We ran r2SCAN ΔSCF on r2SCAN+rVV10 geometries on a surface Si atom (bonded to 3 O, and to F of the adsorbate; 1.2 Å below the adsorbate-free surface's top heavy atom; one of 2 alike) beside reacted NF3 (split into FNO (with O from the slab, with no bond to the surface) and 2 × F (on Si)) on amorphous SiO2 with 4.1 OH per nm² (coverage 0.69 per nm²) (remark: its lab check passed, but had no case like this; one small patch, and a learned potential made the glass; the surface is metastable, as it has a lower form; other products may be lower) and found that its Si 2p3/2 binding energy (referenced to the vacuum level of the adsorbate-free surface, calibrated to one measured line) is 109.20 eV, its Si 2p3/2 core-level shift with respect to the substrate line is 0.34 eV, its initial-state term of ΔEB(Si 2p3/2) relative to the substrate line is -0.07 eV and its final-state component of the Si 2p3/2 CLS (referenced to the substrate line) is 0.41 eV.
We ran r2SCAN ΔSCF on r2SCAN+rVV10 geometries on a surface Si atom (bonded to 3 Si, and to Cl of the adsorbate; 0.3 Å below the adsorbate-free surface's top heavy atom; one of 2 alike) beside reacted HfCl4 (split into Cl2Hf (on Si) and 2 × Cl (on Si)) on bare Si(100), with buckled dimers (p(2×2)) (coverage 0.85 per nm²) (remark: its lab check passed, but had no case like this; other products may be lower) and found that its Si 2p3/2 binding energy (referenced to the vacuum level of the adsorbate-free surface, calibrated to one measured line) is 105.08 eV, its Si 2p3/2 core-level shift with respect to the substrate line is 0.84 eV, its initial-state term of ΔEB(Si 2p3/2) relative to the substrate line is 0.66 eV and its final-state component of the Si 2p3/2 CLS (referenced to the substrate line) is 0.18 eV.